First-principles data

gas-phase dissociation MnMe(CO)3⁻ → Mn(CO)3 + CH3⁻; ωB97M-V//ωB97X-D3(BJ) (remark: not checked against measurements; the double hybrid and the other functionals disagree); E_diss at 0 K: 3.59 eV
gas-phase dissociation SiMe(NC4H8)⁻ → SiMe⁻ + NC4H8, ligand: pyrrolidino; ωB97M-V//ωB97X-D3(BJ) (remark: not checked against measurements; more diffuse functions might bind the anion more; the ion is at best metastable); E_diss at 0 K: 3.10 eV
the gas-phase dissociation YFCl2⁻ → YFCl + Cl⁻; ωB97M-V//ωB97X-D3(BJ) (remark: not checked against measurements); E_diss at 0 K: 3.01 eV
the gas-phase dissociation Ru(CO)2(N2)⁺ → Ru(CO)(N2) + CO⁺; ωB97M-V//ωB97X-D3(BJ) (remark: not checked against measurements; unsure, as CCSD(T) disagrees); E_diss at 0 K: 8.74 eV
gas-phase dissociation SiF3(OPh)⁺ → SiF3 + OPh⁺; ωB97M-V//ωB97X-D3(BJ) (remark: not checked against measurements); E_diss at 0 K: 4.44 eV
gas-phase dissociation MeN=CH2⁺ → CH2NCH2⁺ + H, parent molecule: N-methylmethanimine; ωB97M-V//ωB97X-D3(BJ) (remark: not checked against measurements); E_diss at 0 K: 1.53 eV
the gas-phase dissociation VO⁺ → V⁺ + O; ωB97M-V//ωB97X-D3(BJ) (remark: not checked against measurements; unsure, as CCSD(T) disagrees); E_diss at 0 K: 5.48 eV
the gas-phase dissociation SnI2⁻ → SnI + I⁻; ωB97M-V//ωB97X-D3(BJ) (remark: not checked against measurements); E_diss at 0 K: 1.53 eV